Calculated properties

crystal & symmetry & method & calculated VBM–CBM gap [eV] \\
\hline
V5CN4 & I4/m & revTPSS & 0.00 \\